Simulation summary

compound	symmetry	functional	theoretical E<sub>gap</sub> [eV]
Al6AsP2Sb3	C2/m	PBEsol+D3(BJ)	0.00
triclinic Ag<sub>4</sub>S<sub>3</sub>O<sub>3</sub>	P1	HSE	0.85